Simulation summary

compound & case & method & remark & +2/0 CTL referenced to the VBM of amorphous HfO$_{2}$ [eV] \\
\hline
oxygen vacancy near the a-HfO$_{2}$/a-SiO$_{2}$ interface & site in the amorphous HfO$_{2}$ film, 0.3 Å off interface 1, bonds to 1 hafnium and 1 silicon & HISS & one site in one model; a lower structure may be missing; the same calculation in HSE06 missed its lab check & 3.73 \\